Simulation summary

With HSE06 ΔSCF, we obtain for an O atom (bonded to 2 Si at 1.64 to 1.66 Å with an angle of 135°; 2.6 Å from the defect's centre; 1.7 Å into the amorphous SiO2 from the interface at the C face (000-1) of 4H-SiC) at an O vacancy (charge 0; 1.7 Å into the amorphous SiO2 from the interface at the C face (000-1) of 4H-SiC) in a stack of 4H-SiC/SiO2 heterostructure formed on the polar faces (model no. 3) (remark: atoms' shifts narrowly missed their lab check; one small model of the interface) a XPS binding-energy shift of O 1s from the same atom's defect-free value of -0.32 eV.
With HSE06 ΔSCF on r2SCAN+rVV10 geometries, we obtain for a C atom (in a molecule with no bond to the surface; bonded to 2 H, N and C; one of 4 alike) of intact adsorbed Hf(NEtMe)4 on β-Si3N4(0001) (6.0 NH2/nm², 6.0 NH/nm²) (adsorbed at a surface density of 0.67 × 10¹⁴ per cm²) (remark: not checked against measurements) a C 1s chemical shift referenced to the carbon atom bonded to 2 H, N and C in the free tetrakis(ethylmethylamido)hafnium molecule of -0.53 eV.
With DFT-r2SCAN, we obtain for interstitial H near the Si(001)/Al2O3 interface (0.5 Å into the amorphous Al2O3 from interface 1, the upper (001) face of Si against Al2O3, bonded to 1 O at charge +1, bonded to 1 Al at charge -1) (remark: one site in one model; a metastable level in HSE06; its rebonding leaves an atom further out short of a bond; the same calculation in HSE06 missed its lab check) an Et − Ev (0/-1), Si of 0.71 eV.
Calculations on a Ni dopant on a Ti site (Ni_Ti) in anatase (O2Ti) (charge +2, spin 1, about C2 symmetry, nucleus: Ti with 6 O at 1.87 to 2.37 Å, 2.37 Å from the atom with the most spin, mean of 2 alike) with DFT-HSE06 (remark: hardly checked against measurements for such a metal; a lower, rearranged state exists) yield an isotropic part of the ⁴⁷Ti hyperfine tensor of 0.70 MHz and a ⁴⁷Ti anisotropic hyperfine coupling b (A∥ = a + 2b) of -0.05 MHz.
Calculations on the Co monomer at an A step (square microfacet) on Pt(111) with transition-state theory on RPBE with PBEsol's prefactor (remark: the same calculation in r2SCAN+rVV10 missed its lab check on barriers; the prefactor is assumed, and may be tenfold off) yield an exchange-mediated step-descent rate per path, 25 °C of 2.8e+07 s⁻¹, an exchange-mediated step-descent rate per path, 100 °C of 2.9e+08 s⁻¹, an exchange-mediated step-descent rate per path, 250 °C of 4.2e+09 s⁻¹ and an exchange-mediated step-descent rate per path, 400 °C of 1.8e+10 s⁻¹.
With r2SCAN (VASP), we obtain for lead on a gold site at a coherent twin boundary (CTB) on (111) in cubic Au (space group Fm-3m) (remark: not checked against measurements) a segregation energy at the site closest to the fault plane (negative = bound) of -0.062 eV.
Calculations on a Br dopant on an O site (Br_O) in β-Ga2O3 (on O bonded to 3 Ga at 1.91 Å on average, magnetization 0 μB per cell at charge +3 and 1 μB per cell at charge +2) with DD-r2SCAN (remark: one charge is never the lowest (negative U); one vibration describes it poorly; from an extrapolated curve; such barriers missed their lab check, and real ones can be far lower) yield a classical barrier for electron capture at charge state +3 (configuration-coordinate diagram) of 0.39 eV and an activation barrier for capture of an electron at charge +3, Marcus model of 0.26 eV.
With r2SCAN + Landauer transport, we obtain for S at the hcp Ru Σ7(0001) twist boundary (solute in place of Ru, solute density per area 2.26 nm⁻²) (remark: this method missed its lab check on pure metals' clean boundaries; the solute changed the boundary's structure; may not be converged) an increase in resistance-area product over the clean boundary of 0.024 fΩ m², a RA of 0.651 fΩ m², an average probability of electron reflection of 52.3 % and a conductance per area from the Landauer formula of 0.8040 ×10¹⁵ S/m².
With DFT-r2SCAN, we obtain for interstitially incorporated Ga in amorphous Ru72B28 (relaxed from the largest voids, site-averaged) (remark: not checked against measurements; a learned potential made the glass) a heat of solution relative to bulk Ga of 0.10 eV.
With binary-encounter-Bethe (BEB) theory on G0W0 levels//ωB97X-D3(BJ), we obtain for gaseous GaF3(CO) (name: carbonyltrifluorogallium) (remark: not checked against measurements) a total EI cross section (200 eV) of 8.26 Å², a total EI cross section (500 eV) of 5.63 Å² and a total EI cross section (1000 eV) of 3.67 Å².
Calculations on HF-induced splitting of In(OH)2(H2O)-AsH2 (InAs model cluster) at its In–As bond under aqueous conditions (no extra explicit H2O, [etchant] = 1 M, pathway where the new group coordinates to the metal first) with r2SCAN-D4/SMD//B3LYP-D4 (remark: this method missed its lab check; includes the metal's uptake of water; the metal may hold too few waters) yield a free energy of the pre-reaction complex with respect to the isolated reactants at 25 °C of -37.5 kJ mol⁻¹, a first-TS Gibbs energy measured from the separated reactants, 2 H transfers, 25 °C of 52.4 kJ mol⁻¹, a Gibbs energy of the first intermediate relative to the separated reactants, with the bond whole and no new group other than water on the metal, 25 °C of 20.2 kJ mol⁻¹, a Gibbs free energy of TS2 (In–F bond formation with H transfer) relative to the separated reactants at 25 °C of 41.5 kJ mol⁻¹, a Gibbs free energy of the second intermediate (bond intact, new non-water ligand on the metal) relative to the separated reactants at 25 °C of 4.0 kJ mol⁻¹ and a G_rel of the product complex (25 °C, reference: infinitely separated reactants) of 20.8 kJ mol⁻¹.
With DFT-PBEsol, we obtain for ZrO2:Er (Pca2₁, 6.25% cation-site substitution, 1.56% of O sites vacant for charge balance) (epitaxially strained to the (001) plane of the polar phase at +2% biaxial strain, in its own lowest-energy orientation, single Zr30Er2O63 SQS) (remark: not checked against measurements) an energy referenced to the polar Pca21 film of -12.9 meV per formula unit.
With PBEsol on HSE06 geometries, we obtain for Mo on In's site next to Si on In's site in bixbyite In2O3 (space group Ia-3) (charge +2, spin 1, on the In site with 6 O at a mean 2.19 Å and the In site with 6 O at a mean 2.19 Å, about C1 symmetry, nucleus: In with 6 O at 2.11 to 2.35 Å, 3.42 Å from the atom with the most spin) (remark: the isotropic part lacks core polarization) an isotropic hyperfine coupling constant a_iso for ¹¹⁵In of 146 MHz and a ¹¹⁵In anisotropic HF coupling A_aniso (A∥ = A_iso + 2A_aniso) of 2.11 MHz.
Calculations on O diffusion along the Σ5 (001) twist grain boundary in bcc W with RPBE (remark: the same calculation in r2SCAN missed its lab check) yield an activation energy for migration of interstitial O along [310] of 0.86 eV and an activation energy for migration of interstitial O along [-130] of 0.86 eV.
With r2SCAN with semicore states, we obtain for an O atom (bonded to 1 In and 3 Zn at 1.94 to 2.17 Å) in amorphous indium zinc oxide with an atomic In:Zn ratio of 1:5 (defect-free quenched configuration #4) (remark: such values missed their lab check; a learned potential made the glass; the sign means little, as η is near 1) a ¹⁷O quadrupole coupling C_Q (eQV_zz/h) of 2.58 MHz.
With TASK, we obtain for a near-interface O_i at the GaN(0001)/Al2SiO5 interface (4.6 Å on the Al2SiO5 side of interface 2 (N-face GaN(000-1)/a-Al2SiO5), bonded to 2 Al + 1 O at charge 0 and to 2 Al at charge -2) (remark: one site in one model; includes a wider rearrangement of the stack; the defect moves or rebonds away from this site; its depth differs with its charge; the same calculation in HSE06 missed its lab check) a Fermi level position above the GaN VBM where the stable charge state changes between 0 and -2 of 0.31 eV.
Calculations on the reaction MoH2Cp2* → MoHCp2* + H* on Mo(321) precovered with 10.8 H per nm² (1.67 nm² cell) with harmonic transition-state theory on rev-vdW-DF2 (remark: this method missed its lab check on clean surfaces' barriers; may be too fast, as any rise to the separated fragments isn't counted) yield a log10 of the reactive sticking probability at 300 °C, assuming no blocking by the layer of 0.0.
With r2SCAN on HSE06 geometries, we obtain for an oxygen divacancy (Vac_O–Vac_O) in zircon-type O4SiZr (charge -3, spin 1/2, about C1 symmetry, nucleus: O with 1 Si at 1.61 Å and 2 Zr at 2.18 to 2.42 Å, 3.73 Å from the atom with the most spin) (remark: the sign means little, as η is near 1) a quadrupolar coupling constant χ of oxygen-17 of -2.43 MHz.
With DFT-HSE06, we obtain for an O–C defect pair (O_i–C_i) in 4H-CSi (spin state with total moment 1 μB for defect charge +1 and 0 μB for defect charge 0) (remark: such values missed their lab check) an emission FWHM at 0 K for electron capture in charge state +1 of 0.27 eV and a spectral width of the emission at T = 0 K (h⁺ capture, initial q = 0) of 0.48 eV.
Calculations on orthorhombic PdSi (space group Pnma) (MnP structure with b < a < c, sheared on the (101) plane in the [010] direction, remaining stresses relaxed to zero) with DFT-r2SCAN yield a small-strain shear modulus of 84 GPa.
Calculations on a Si–Be defect pair (Si_B–Be_B) in hexagonal BN (at the measured lattice, charge -1, spin 1/2, about C1 symmetry, nucleus: N with 3 B at 1.44 to 1.45 Å, 3.17 Å from the atom with the most spin) with DFT-HSE06 (remark: this charge is never the stable one) yield a ¹⁴N isotropic hyperfine coupling constant of 13.1 MHz, a ¹⁴N anisotropic hyperfine constant b (A∥ = a + 2b) of 2.58 MHz, an e²Qq/h (¹⁴N) of -0.20 MHz, a nuclear quadrupole coupling asymmetry η of 0.06, a N↑ − N↓ in the atom's Voronoi cell of 0.064 electrons and a s-orbital spin population in the atom's PAW sphere of 0.005 electrons.
Calculations on a S–F defect pair (S_O–F_O) in α-quartz O2Si (charge 0, spin 1/2, about C1 symmetry, nucleus: O with 2 Si at 1.62 Å, 3.3 Å from the atom with the most spin) with DFT-HSE06 (remark: this charge is never the stable one) yield an a_iso(¹⁷O) of -7.10 MHz, a ¹⁷O anisotropic hfi parameter (A∥ − a)/2 of -1.16 MHz, a quadrupolar coupling constant χ of oxygen-17 of -5.38 MHz, a nuclear quadrupole coupling asymmetry η of 0.20, a N↑ − N↓ in the atom's Voronoi cell of 0.015 electrons and a s-orbital spin population in the atom's PAW sphere of 0.001 electrons.
Calculations on charge-compensated Lu-doped tetragonal ZrO2 (P42/nmc) with Lu on 6.25% of cation sites and vacancies on 1.56% of O sites (epitaxially strained to the (111) plane of the polar phase at -2% biaxial strain, in its own lowest-energy orientation, single Zr30Lu2O63 SQS) with DFT-r2SCAN (remark: the same calculation in r2SCAN+rVV10 missed its lab check) yield an energy referenced to the polar Pca21 film of -8.6 meV per formula unit.
With PBEsol on HSE06 geometries, we obtain for a Sc dopant on a Mg site (Sc_Mg) in cubic MgO (space group Fm-3m) (charge 0, spin 1/2, about D4h symmetry) (remark: not a gapped ground state in this method) a total magnesium spin population of 0.30 electrons, a total oxygen spin population of 0.30 electrons and a total scandium spin population of 0.40 electrons.